At the r2SCAN+rVV10 with HSE06 band edges level, rhombohedral CaMgC2O6 (21-34) grown on tetragonal GeO2 (110) shows a valence band offset ΔE_v (positive if lower in the substrate) of -0.40 eV and a conduction band offset ΔE_c (positive if lower in the substrate) of 3.05 eV. At the r2SCAN+rVV10 with HSE06 band edges level, Pnma CaTiO3(010) on P42/nmc HfO2(100) shows a valence band offset ΔE_v (positive if lower in the substrate) of 0.42 eV and a conduction band offset ΔE_c (positive if lower in the substrate) of -1.96 eV.